With PBE+D3(BJ), we obtain for ordered W$_{0.5}$Mo$_{0.5}$S$_{1.75}$Se$_{0.25}$ [Pm, monoclinic] a formation enthalpy of -0.94 eV/atom.

With MACE-MPA-0 (machine-learned potential), we obtain for AlHf$_2$KO$_6$ [Fm$\bar{3}$m, cubic] a formation enthalpy of -2.53 eV/atom.

Calculations on ZrTiO4 [P-3m1] with DFT-LDA yield a formation enthalpy of -3.34 eV/atom. Experiment gives ZrTiO4 (Pbcn) a formation enthalpy of -2024.1 kJ/mol (298 K).

With GGA-PBEsol, we obtain for LiPt6Zn [P4/mmm] a formation enthalpy of -0.35 eV/atom.

Calculations on SSc$_2$Se$_2$ [P$\bar{6}$m2, hexagonal] with MACE-MPA-0 (machine-learned potential) yield a formation enthalpy of -1.53 eV/atom.

Calculations on Se$_4$TaW [P$\bar{6}$m2, hexagonal] with PBE+D3(BJ) yield a formation enthalpy of -0.67 eV/atom.

Calculations on CuF$_4$LiMn [Imma, orthorhombic] with PBE+U yield a formation enthalpy of -2.48 eV/atom.

Calculations on Mo2ReS6 [P3m1] with PBE+D3(BJ) yield a formation enthalpy of -0.79 eV/atom.

With LAK, we obtain for HfZrO4 [P21/c] (remark: doubtful: it includes the strain energy of another functional's geometry) a formation enthalpy of -3.85 eV/atom.

Calculations on Mg2Cd [Fm-3m] with PET-OMAD-S (machine-learned potential) yield a formation enthalpy of 0.04 eV/atom.

Calculations on ClMgN$_3$Zr$_2$ [P4/mmm, tetragonal] with BLYP yield a formation enthalpy of -1.66 eV/atom.

With GGA-PBE, we obtain for C$_3$In$_2$Mn$_5$ [R$\bar{3}$m, rhombohedral] a formation enthalpy of 0.04 eV/atom.

Calculations on ordered In$_{0.5}$Al$_{0.5}$N [I4$_1$/amd, tetragonal] with PET-OMat-S (machine-learned potential) yield a formation enthalpy of -0.33 eV/atom.

Calculations on a sheet of ZrSSe with vdW-DF-C09 (remark: doubtful: it includes the strain energy of another functional's geometry) yield a formation enthalpy of -1.52 eV/atom.

With GGA-PBE, we obtain for zirconium mononitride (ZrN) [P6$_3$/mmc, hexagonal] (P63/mmc symmetry prior to optimization) a formation enthalpy of -1.76 eV/atom. Measurements on ZrN (Fm-3m) find a formation enthalpy of -365.3 kJ/mol (298.15 K).

Calculations on AsSbSeTe2 [R3m] with PBE+D3(BJ) yield a formation enthalpy of -0.12 eV/atom.